When the (110) facet of tetragonal RuIrCuAl intermetallic (P4mm) (10.1 Å thin film) is calculated with vdW-DF-cx, the average DOS within approximately ±0.2 eV of the Fermi level is 0.828 states/eV per atom. When orthorhombic MgB4 (magnesium tetraboride) (Pnma) is calculated with vdW-DF2, the E_f is -0.16 eV/atom. When it is measured, the formation enthalpy is -105.02 kJ/mol (powder, 298.15 K, equilibrium pressure). We ran r²SCAN on Sn_Bi (site 1 of 2) in rhombohedral gold bismuth arsenide (AuBi2As) (R3m) (7.14% Sn doping) and found that its average DOS within approximately ±0.4 eV of the Fermi level is 0.424 states/eV per atom. When Bi_Ge in trigonal Si2GeSn (P-3m1) (substitution level 1/8) is calculated with vdW-DF3-opt1 (remark: doubtful: it includes the strain energy of another functional's geometry), the ΔE_sub is 1.13 eV.